Calculated properties

| compound | case | method | remark | binding energy (positive if bound) relative to interstitial F 6.3 Å into the amorphous InGaZnO4 (Fermi level at the VBM of amorphous InGaZnO4) [eV] | binding energy (positive if bound) relative to interstitial F 6.3 Å into the amorphous InGaZnO4 (Fermi level at mid-gap of amorphous InGaZnO4) [eV] |
|---|---|---|---|---|---|
| an O vacancy with added F near the interface of amorphous Al2O3 on amorphous InGaZnO4 | 2.4 Å into the amorphous InGaZnO4 from interface 1 | hybrid DFT (HSE06) | one site in one model; a nearby site is lower; a lower state of another sort isn't counted; a lower structure may be missing; not checked against measurements | -0.63 | 1.99 |